crystal; system; functional; average number of hydrogen bonds donated to outer-sphere water molecules; avg. no. of H-bonds accepted from outer H₂O
C₆H₈O₇ in water; "singlet, protonated at alcohol O and carboxyl O ×3; ligand, in any protonation state: citrate"; B3LYP-D4/C-PCM with 12 explicit outer waters; 3; 5.7
C₂H₈NO⁺ cation in water; "singlet, protonated at alcohol O and amine N; ligand, in any protonation state: ethanolamine"; B3LYP-D4/C-PCM with 12 explicit outer waters; 3.3; 1.7
H₂S in water; "singlet; ligand, in any protonation state: sulfide"; B3LYP-D4/C-PCM with 12 explicit outer waters; 0.7; 1
C₂H₂O₂S(2−) (solvent: water); "singlet; ligand, in any protonation state: thioglycolate"; B3LYP-D4/C-PCM with 12 explicit outer waters; 0.0; 8.7
C₄H₅NO₄(2−) (solvent: water); "singlet; ligand, in any protonation state: L-aspartate"; B3LYP-D4/C-PCM with 12 explicit outer waters; 0.0; 9.7
C₅H₉NO₄ in water; "singlet, protonated at amine N and carboxyl O; ligand, in any protonation state: L-glutamate"; B3LYP-D4/C-PCM with 12 explicit outer waters; 2.7; 6
C₇H₅NO₄ in water; "singlet, protonated at carboxyl O ×2; ligand, in any protonation state: dipicolinate"; B3LYP-D4/C-PCM with 12 explicit outer waters; 2; 3.7
hydrated H₃SiO₄⁻ ion in solution; "singlet, protonated at O ×3; ligand, in any protonation state: silicate"; B3LYP-D4/C-PCM with 12 explicit outer waters; 3; 6
HCN in water; "singlet, protonated at C; ligand, in any protonation state: cyanide"; B3LYP-D4/C-PCM with 12 explicit outer waters; 1; 1
aqueous Br⁻; singlet; B3LYP-D4/C-PCM with 12 explicit outer waters; 0.0; 4.3
aqueous C6H19N4⁺; "singlet, protonated at amine N; ligand, in any protonation state: triethylenetetramine"; B3LYP-D4/C-PCM with 12 explicit outer waters; 2; 2
C₃H₄NS⁺ cation in water; "singlet; ligand, in any protonation state: thiazole"; B3LYP-D4/C-PCM with 12 explicit outer waters; 1; 0.0